DFT results

Crystal, Symmetry, Method, Result
trigonal ordered Ba₀.₅Sr₀.₅CdOS, P3m1, r2SCAN, "mh* (ab plane) 1.7 mₑ; c-axis hole mass mh,c 2.2 mₑ"
tetragonal Ba₄TiSb₄, P4₂/nmc, r2SCAN+rVV10, "mh* (ab plane) 0.72 mₑ; c-axis hole mass mh,c 1.0 mₑ"
monoclinic In₃AsTeSe₂, Cm, r2SCAN+rVV10, mh* along b 0.30 mₑ; hole effective mass mh* at 22° to the [101] axis 1.8 mₑ; hole effective mass mh* at 12° to the [101̄] axis 11 mₑ
triclinic SrAlSi₅O₂N₇, P1, r2SCAN, hole effective mass mh* at 14° to the [011̄] axis 1.5 mₑ; hole effective mass mh* at 11° to the [11̄1̄] axis 1.7 mₑ; hole eff. mass (14° from a) 5.5 mₑ
monoclinic BaMn₂TiSi₂O₁₀, P2₁/m, r2SCAN+U, mh* along b 2.2 mₑ; hole effective mass along the a axis 14 mₑ
rhombohedral IrF₃, R3̄c, r2SCAN, "mh* (ab plane) 2.8 mₑ; c-axis hole mass mh,c 2.4 mₑ"
monoclinic C₆H₄N₄O₃Zn, P2₁/c, r2SCAN+rVV10, hole eff. mass (13° from a) 8.2 mₑ; hole mass 13° off the ab-plane normal 15 mₑ; mh* along b 16 mₑ
orthorhombic CuTa₂O₆, Imm2, r2SCAN, "c-axis hole mass mh,c 2.4 mₑ; mh* along b 16 mₑ; hole effective mass along the a axis 21 mₑ"
tetragonal CdAu₂O₄, I4₁/a, r2SCAN, "mh* (ab plane) 2.2 mₑ; c-axis hole mass mh,c 1.8 mₑ"
rhombohedral GeNb₃(PO₄)₆, R3, r2SCAN, "mh* (ab plane) 18 mₑ; c-axis hole mass mh,c 4.0 mₑ"
GdTa3O9, Pnma, r2SCAN, "c-axis hole mass mh,c 2.1 mₑ; mh* along b 2.6 mₑ; hole effective mass along the a axis 2.7 mₑ"
monoclinic Na₂Au₂UTe₄, C2/m, r2SCAN+rVV10, mh* along b 0.21 mₑ; hole effective mass mh* at 10° to the [101̄] axis 5.7 mₑ; hole effective mass mh* at 27° to the [101] axis 13 mₑ
orthorhombic K₂MoOS₃, Pnma, r2SCAN+rVV10, "mh* along b 0.99 mₑ; hole effective mass along the a axis 2.1 mₑ; c-axis hole mass mh,c 7.5 mₑ"
trigonal ZnMn₃Nb₂O₉, P3c1, r2SCAN+U, "mh* (ab plane) 2.8 mₑ; c-axis hole mass mh,c 20 mₑ"
SrAl2SnS6, C2/c, r2SCAN+rVV10, m* of holes at 6° from the c-axis 2.0 mₑ; mh* along b 2.2 mₑ; mh at 6° to the (100) plane normal 2.4 mₑ
trigonal CdPtF₆, P3̄1c, r2SCAN, "mh* (ab plane) 21 mₑ; c-axis hole mass mh,c 3.8 mₑ"
monoclinic CsKCuAs, P2₁/m, r2SCAN+rVV10, mh* along b 0.79 mₑ; hole eff. mass (3° from a) 1.0 mₑ; hole mass 3° off the ab-plane normal 2.6 mₑ
Ba2FeO4, P21/c, r2SCAN+U, hole eff. mass (14° from a) 15 mₑ; mh* along b 17 mₑ; hole mass 14° off the ab-plane normal 48 mₑ
monoclinic RbThBS₄, P2₁/m, r2SCAN, mh* along b 0.29 mₑ; hole effective mass along the a axis 3.0 mₑ; hole effective mass perpendicular to the ab plane 30 mₑ
CdZnS2, Pmc21, r2SCAN, "hole effective mass along the a axis 0.51 mₑ; mh* along b 1.5 mₑ; c-axis hole mass mh,c 1.8 mₑ"
triclinic K(O₂)₄, P1, r2SCAN+rVV10, hole effective mass mh* at 18° to the [111̄] axis 1.1 mₑ; hole effective mass mh* at 20° to the [111] axis 5.0 mₑ; hole effective mass mh* at 10° to the [11̄0] axis 17 mₑ
C11H10Cl2N2, Cc, r2SCAN+rVV10, hole eff. mass (7° from a) 5.0 mₑ; mh* along b 15 mₑ; hole mass 7° off the ab-plane normal 16 mₑ
NbVO5, P21/c, r2SCAN, mh* along b 2.4 mₑ; m* of holes at 3° from the c-axis 3.1 mₑ; mh at 3° to the (100) plane normal 24 mₑ
NaAgSiF6, P312, r2SCAN, "mh* (ab plane) 17 mₑ; c-axis hole mass mh,c 49 mₑ"
CsDy(SeO4)2, P-3, r2SCAN, "mh* (ab plane) 7.9 mₑ; c-axis hole mass mh,c 17 mₑ"
monoclinic Li₂MgHfSe₄, P2/m, r2SCAN, mh* along b 0.47 mₑ; hole eff. mass (2° from a) 0.76 mₑ; hole mass 2° off the ab-plane normal 2.7 mₑ
monoclinic Tl₂NiCo₃F₁₂, C2/m, r2SCAN+U, m* of holes at 3° from the c-axis 13 mₑ
orthorhombic AlNbCl₈, Cmcm, r2SCAN+rVV10, "c-axis hole mass mh,c 2.4 mₑ; hole effective mass along the a axis 7.8 mₑ; mh* along b 9.3 mₑ"
La2HfO5, Pnma, r2SCAN, "c-axis hole mass mh,c 2.3 mₑ; hole effective mass along the a axis 6.9 mₑ; mh* along b 11 mₑ"
Rb2HgFeBr6, C2/m, r2SCAN+U+rVV10, hole mass 6° off the ab-plane normal 0.59 mₑ; hole eff. mass (6° from a) 1.2 mₑ; mh* along b 13 mₑ
triclinic Ca₂CrWO₆, P1̄, r2SCAN+U, hole mass 4° off the (010) normal 1.8 mₑ; hole eff. mass (10° from a) 4.2 mₑ; m* of holes at 7° from the c-axis 9.7 mₑ
tetragonal Mn(BH₄)₂, I4₁/acd, r2SCAN, "mh* (ab plane) 7.8 mₑ; c-axis hole mass mh,c 6.3 mₑ"